Task: estimate the r2SCAN result for YAuGa5 (P4/mmm).
Answer: DOS at E_F with SOC 0.32 per eV per atom

Task: estimate the r2SCAN result for BaMgGa2Sn2 (P-3m1).
Answer: DOS at E_F with SOC 0.25 per eV per atom

Task: estimate the r2SCAN result for TaMoGaC (P-3m1).
Answer: DOS at E_F with SOC 0.43 per eV per atom

Task: estimate the r2SCAN result for ScPt2Au (I-4m2).
Answer: DOS at E_F with SOC 0.26 per eV per atom

Q: What does r2SCAN give for Sc6BiAs2P3 (C2/m)?
A: The DOS at E_F with SOC is 0.15 per eV per atom.

Q: What does r2SCAN give for Y6IrSe5 (C2/m)?
A: The DOS at E_F with SOC is 0.58 per eV per atom.

Q: What does r2SCAN give for TaMnIr2 (I4/mmm)?
A: The DOS at E_F with SOC is 0.27 per eV per atom and the cohesive energy with SOC is 6.51 eV atom⁻¹.

Q: What does r2SCAN give for Sr2Ag2Au4Al (I4/mmm)?
A: The DOS at E_F with SOC is 0.33 per eV per atom.

Task: estimate the r2SCAN result for Ba2Zn4Ga3Sn (P-4m2).
Answer: DOS at E_F with SOC 0.41 per eV per atom

Q: What does r2SCAN give for Pt4AuZn5 (P4/mmm)?
A: The DOS at E_F with SOC is 0.23 per eV per atom.

Task: estimate the r2SCAN result for ordered Hf0.5Ti0.5Ni2Al (P-6m2).
Answer: DOS at E_F with SOC 0.65 per eV per atom and cohesive energy with SOC 5.12 eV atom⁻¹

Task: estimate the r2SCAN result for K2Pu2F7 (Cmmm).
Answer: DOS at E_F with SOC 0.64 per eV per atom

Task: estimate the r2SCAN result for Ti3ReRh2 (P4/mmm).
Answer: DOS at E_F with SOC 0.59 per eV per atom

Q: What does r2SCAN give for WMn2B (Cmcm)?
A: The DOS at E_F with SOC is 0.47 per eV per atom and the cohesive energy with SOC is 5.26 eV atom⁻¹.

Task: estimate the r2SCAN result for La6AuSn2 (P-62m).
Answer: DOS at E_F with SOC 0.71 per eV per atom

Q: What does r2SCAN give for Zn2PbAs2 (P-3m1)?
A: The DOS at E_F with SOC is 0.09 per eV per atom.

Q: What does r2SCAN give for Nb5Au (Cmmm)?
A: The DOS at E_F with SOC is 0.83 per eV per atom.

Task: estimate the r2SCAN result for SrPt2Zn3 (P6/mmm).
Answer: DOS at E_F with SOC 0.33 per eV per atom

Task: estimate the r2SCAN result for CaRh2Sn (P4/mmm).
Answer: DOS at E_F with SOC 0.22 per eV per atom

Task: estimate the r2SCAN result for BaAgAu4In2 (R-3m).
Answer: DOS at E_F with SOC 0.38 per eV per atom

Q: What does r2SCAN give for Ta2GeC (P6_3/mmc)?
A: The DOS at E_F with SOC is 0.28 per eV per atom.

Q: What does r2SCAN give for BiCu2S3 (Fdd2)?
A: The DOS at E_F with SOC is 0.67 per eV per atom.

Q: What does r2SCAN give for Hf6ZnSb2 (P-62m)?
A: The DOS at E_F with SOC is 0.38 per eV per atom.

Task: estimate the r2SCAN result for Zr6CoPt2 (Amm2).
Answer: DOS at E_F with SOC 0.86 per eV per atom and cohesive energy with SOC 5.95 eV atom⁻¹

Task: estimate the r2SCAN+U result for CrPaAsO6 (P-31c).
Answer: DOS at E_F with SOC 0.08 per eV per atom

Q: What does r2SCAN give for YbGa5 (I4/mmm)?
A: The DOS at E_F with SOC is 0.43 per eV per atom.

Task: estimate the r2SCAN result for Pd2Pt3Ga2 (C2/m).
Answer: DOS at E_F with SOC 0.47 per eV per atom

Q: What does r2SCAN give for La2Ir3PtSn4 (P-4m2)?
A: The DOS at E_F with SOC is 0.60 per eV per atom.

Task: estimate the r2SCAN result for MgAu2Al3 (Pmc2_1).
Answer: DOS at E_F with SOC 0.26 per eV per atom

Task: estimate the r2SCAN result for MnNi5Pt6 (Cmmm).
Answer: DOS at E_F with SOC 0.93 per eV per atom and cohesive energy with SOC 4.97 eV atom⁻¹

Task: estimate the r2SCAN result for BaPt2As2 (C2/m).
Answer: DOS at E_F with SOC 0.06 per eV per atom

Task: estimate the r2SCAN result for Zr6PtAl2 (P-62m).
Answer: DOS at E_F with SOC 0.96 per eV per atom and cohesive energy with SOC 5.64 eV atom⁻¹